slab model of the antipolar orthorhombic Pbca Hf0.5Zr0.5O2 (211) surface (free-standing, 5 cation layers), indices defined for lattice constants 10.0, 5.2, 5.1 Å, hafnium and zirconium occupying alternate planes, double-sided adsorption with 3 HF per side in a 90 Å² cell; one-shot HSE06 on r²SCAN+rVV10 orbitals and geometries (remark: not checked against measurements; sensitive to the arrangement of H; the k-mesh can miss a band edge); IP (surface with the higher vacuum level) 8.64 eV; ionisation energy on the lower-vacuum-level side 7.95 eV; EA (higher-vacuum-level surface) 2.93 eV; electron affinity relative to the lower of the film's two vacuum levels 2.24 eV; calculated energy band gap (counting any surface states) 5.71 eV